PBEsol predicts that the (10-10) surface of Fe7Co2 [#164] (film thickness 13.7 Å) has a total magnetic moment per atom of 2.4 μB per atom.
HSE06 predicts that the (11-20) surface of Ru2CoNi [#187] (film thickness 6.5 Å) has a total magnetic moment per atom of 1.6 μB per atom.
HSE06 predicts that CoPdNi2 [#160] has a total magnetic moment per atom of 1.0 μB per atom.
vdW-DF2 predicts that the (110) surface of Co2PtPd [P4/mmm] (9.3 Å film) has a total magnetic moment per atom of 1.1 μB per atom.
PBEsol predicts that a (010)-oriented slab of Ni5Al (thickness ≈ 11 Å, indexed as {110} in the underlying cubic cell, Cu substituted for the outermost Ni) has a total magnetic moment per atom of 0.1 μB per atom.
LAK gives WCoPt2 [#63] a total magnetic moment per atom of 0.5 μB per atom.
PBEsol gives the (10-10) surface of thallium cobalt trichloride (TlCoCl3) [#194] (film thickness 17.6 Å) a total magnetic moment per atom of 0.6 μB per atom.
r2SCAN predicts that the (100) surface of NbMn4P2 [#136] (film thickness 10.0 Å) has a total magnetic moment per atom of 1.5 μB per atom.